Task: estimate the RPBE//rev-vdW-DF2 result for the elementary step CCHCHCC* + * → CCHCHC* + C* on Ru(0001) (remark: not checked against measurements).
Answer: reaction energy with each species adsorbed separately -0.56 eV

Q: What does RPBE//rev-vdW-DF2 give for C2H5(ads) → C2H4(ads) + H(ads) on the Mo(321) surface (remark: not checked against measurements)?
A: The reaction energy with each species adsorbed separately is 0.02 eV.